{"compound": "Pt2Au", "space_group": "#139", "system": "(1 1 0) facet, 7.9-Å-thick slab", "method": "optB88-vdW", "remark": "doubtful: it includes the strain energy of another functional's geometry", "surface energy per unit area [J/m2]": 1.76}
{"compound": "TaVCrCo", "space_group": "I4/mmm", "method": "PET-OMat-S (machine-learned potential)", "formation enthalpy [eV/atom]": -0.08}
{"compound": "Ta4FeP", "space_group": "#124", "system": "Fe-site Pt (PtFe), 1 out of 4", "method": "vdW-DF-cx", "density of states N(E) averaged over approximately EF ± 0.4 eV [states/eV per atom]": 0.811}
{"compound": "MgLaCu2Al", "space_group": "#119", "system": "La-site Zr (ZrLa), 1 out of 5", "method": "DFT (PBEsol)", "density of states N(E) averaged over approximately EF ± 0.4 eV [states/eV per atom]": 0.718}
{"compound": "Sc2Ga3AlN6", "space_group": "#12", "system": "N-site P (PN) (next to 2 Al, 1 Ga and 3 Sc), 1 out of 18", "method": "r2SCAN+SOC", "substitution energy E_sub [eV]": 4.00}
{"compound": "anti-CdI2-type tantalum hemicarbide", "system": "Ta-site Ga (GaTa), 1 out of 18", "method": "DFT (PBEsol)", "density of states N(E) averaged over approximately EF ± 0.4 eV [states/eV per atom]": 0.315}
{"compound": "ScMnGe", "space_group": "P4/nmm", "system": "(001) surface, 6.7 Å film", "method": "PBEsol+SOC", "calculated energy gap [eV]": 0.00}
{"compound": "Cd3SSeTe", "space_group": "#9", "system": "(0 1 0) facet, 3.8-Å-thick slab", "method": "hybrid DFT (HSE06)", "calculated minimum direct energy gap [eV]": 2.687}
{"compound": "RuCo2Rh3Al6", "space_group": "#25", "method": "hybrid DFT (HSE06)", "formation enthalpy [eV/atom]": -1.00}
{"compound": "In3Al2AsSb4", "space_group": "#119", "method": "DFT (PBEsol)", "isotropic shear modulus μ (Hill approximation) [GPa]": 23.82, "Hill-averaged Young's modulus [GPa]": 61.47, "elastic stiffness constant C11 [GPa]": 85.60, "elastic stiffness constant C12 [GPa]": 25.47, "elastic stiffness constant C13 [GPa]": 37.94, "elastic stiffness constant C33 [GPa]": 66.75}
{"compound": "InGa3AsSb3", "space_group": "#160", "system": "(11-20) facet, 10.8-Å-thick slab", "method": "hybrid DFT (HSE06)", "remark": "doubtful: it includes the strain energy of another functional's geometry", "surface energy per unit area [J/m2]": 0.42}
{"compound": "LaScTl2Se4", "space_group": "#10", "system": "neutral La on the Tl site (LaTl) (site 1 of 2), periodic cell with 32 atoms", "method": "TPSSh", "remark": "doubtful: the moment doesn't fit the electron count, so bands are partly filled on this k-mesh", "calculated largest gap near EF [eV]": 1.099, "calculated ε(lowest unoccupied) − ε(highest occupied) [eV]": 0.000, "M_tot per cell [μB]": 1, "maximum site-projected spin moment [μB]": 0.244}